[r²SCAN+D3(BJ)] tetragonal Ba2 F1 O3 Sc1 (P4/nmm): ΔHf = -3.61 eV/atom
[r²SCAN] cubic Li2 Si1 Zn1 (F4̄3m): ΔHf = -0.31 eV/atom
[r²SCAN+D3(BJ)] Y4S3O4 (Amm2): ΔHf = -3.26 eV/atom
[LDA] orthorhombic Al3 As1 P2 (Pmn2₁): ΔHf = -0.56 eV/atom